{"formula": "low-density a-InGaZnO4 model with ρ = 5.24 g·cm⁻³", "case": "10 O atoms (those within 4 Å of the defect) at an O vacancy (charge +2; the missing O was bonded to 1 In, 1 Ga and 1 Zn; nearest metals In at 1.8 Å, Zn at 2.1 Å, Ga at 2.5 Å, Zn at 2.8 Å and Zn at 3.1 Å)", "xc": "DFT-r2SCAN", "remark": "not checked against measurements; a learned potential made the glass; includes a lasting rearrangement of the glass; without the cell's charged background, about 0.2 eV higher per unit of positive charge", "average O 1s XPS binding-energy shift (initial-state approximation, referenced to the same atoms without the defect) [eV]": 0.38}